Computed values

Crystal  System  Method  Remark  Result
OH-terminated α-cristobalite SiO<sub>2</sub>(101), 4.9 single SiOH/nm²  reaction Ta-O-H* + HfCl4 → Ta-O-HfCl3* + HCl (next cycle's ligand exchange; following O-H* + TaCl5 → O-TaCl4* + HCl and then O-TaCl4* + H2O → O-TaCl3(OH)* + HCl and then O-TaCl3(OH)* + H2O → O-TaCl2(OH)2* + HCl and then O-TaCl2(OH)2* + H2O → O-TaCl(OH)3* + HCl and then O-TaCl(OH)3* + H2O → O-Ta(OH)4* + HCl; the grafted Ta is bonded to one O and one OH of the surface), in-plane supercell area 1.63 nm²  ωB97M-V//r2SCAN+rVV10  not checked against measurements  E<sub>ads</sub> of the unreacted molecule (negative = bound) -2.21 eV; reaction energy from separated reactants to separated products -1.03 eV; ΔE<sub>rxn</sub> from the separated reactants to the separated products, at the most favourable site found -1.17 eV; reaction energy ΔE, separated reactants → adsorbed products (before desorption) -1.35 eV; product desorption energy 0.32 eV
Si(110), with one H on each top Si atom  etch step (*Si)SiF3 + H2O(g) → *SiH + SiF3(OH)(g) (H2O breaking the last Si-Si back bond; once the site has reacted with 2 HF), 1.25 nm² cell  RPBE//r2SCAN+rVV10  not checked against measurements  adsorption energy ΔE<sub>ads</sub> of the unreacted species (more negative = more strongly bound) 0.01 eV